Computed values

LAK on r2SCAN geometries run on low-density a-InGaZnO4 model with ρ = 5.53 g·cm⁻³, O atom (bonded to 1 In, 1 Ga and 1 Zn; 3.09 Å from the defect) at interstitial H (charge +1; as a hydroxyl; nearest metals Ga at 2.3 Å, Zn at 2.6 Å, Zn at 2.9 Å, Zn at 3.6 Å and Zn at 3.6 Å) (remark: such values missed their lab check; a learned potential made the glass; includes a lasting rearrangement of the glass) finished: ¹⁷O quadrupole coupling C_Q (eQV_zz/h) = 4.24 MHz